Computed values

Crystal & Symmetry & Case & Method & Remark & Energy relative to zinc blende [meV per atom] \\
\hline
rock-salt InN & Fm-3m & started as Cmcm & PBE+rVV10L & doubtful: it includes the strain energy of another functional's geometry & 161.0 \\
carborundum (SiC) & P-6m2 & - & PET-MAD-S 1.6 (machine-learned potential) & - & 1415 \\
wurtzite GaP & P63mc & - & PBE & doubtful: it includes the strain energy of another functional's geometry & 11.30 \\
aluminium nitride (AlN) & P63/mmc & started as NiAs type & PBE & doubtful: it includes the strain energy of another functional's geometry & 307.8 \\
wurtzite aluminum monophosphide & P63mc & - & SevenNet-l3i5 (machine-learned potential) & - & 7.90 \\
wurtzite GaAs & P63mc & - & AM05 & doubtful: it includes the strain energy of another functional's geometry & 10.81 \\
boron monophosphide (BP) & P-6m2 & - & PET-OMAD-S (machine-learned potential) & - & 1292 \\
wurtzite zinc telluride & P63mc & - & PW91 & doubtful: it includes the strain energy of another functional's geometry & 1.94 \\